Simulation summary

With HISS, we obtain for the (100) surface of Cd2SSe in Pmmn (9.7 Å film) (remark: doubtful) a theoretical minimum vertical band gap of 0.673 eV.

With DFT-HSE06, we obtain for a (11-20)-oriented SrMgZn2Ge2 surface in P-3m1 (8.6 Å thin film) a theoretical minimum vertical band gap of 0.503 eV.

Calculations on a (100)-oriented Ge2Si surface in C2 (slab thickness 8.3 Å, H-passivated) with DFT-r2SCAN (remark: doubtful: the cell isn't fully relaxed) yield a theoretical minimum vertical band gap of 1.920 eV.

With optPBE-vdW, we obtain for a (001)-oriented TlI3 surface in Pnma (4.8 Å thin film) a theoretical minimum vertical band gap of 2.052 eV.

With HISS, we obtain for the (11-20) surface of MgPbSnSe3 in P3m1 (8.3 Å film) a theoretical minimum vertical band gap of 2.327 eV.

With DFT-HSE06, we obtain for CdSbSe2I in C2/m a theoretical minimum vertical band gap of 1.793 eV.

Calculations on a (11-20)-oriented MgCdSSe surface in P3m1 (6.3 Å thin film) with DFT-HSE06 yield a theoretical minimum vertical band gap of 3.348 eV.

Calculations on CaLaAsSe in R3m with HISS yield a theoretical minimum vertical band gap of 2.079 eV.

With EV93, we obtain for the (010) surface of MgSbSe2I in C2/m (8.1 Å film) a theoretical minimum vertical band gap of 1.810 eV.

With N12, we obtain for a 2D form of In7GaSe8 in Cm (1 ML) a theoretical minimum vertical band gap of 1.645 eV.

With HSEsol, we obtain for PbZnSeTe in P3m1 a theoretical minimum vertical band gap of 0.733 eV and a hole effective mass (harmonic mean over directions) of 0.445 mₑ.

With vdW-DF3-opt1, we obtain for CsSnFBr2 in P21/m a theoretical minimum vertical band gap of 2.754 eV.